Calculated properties

LuGaTeO6 [P312] | r²SCAN | distance to the next valence band: 0.00 eV
C15H12N4S [P-1] | r2SCAN+rVV10 | distance to the next valence band: 0.01 eV
CaGa2Te4 [I-4] | r2SCAN+rVV10 | distance to the next valence band: 0.12 eV
Na4TlF5 [C2/m] | r²SCAN | distance to the next valence band: 2.14 eV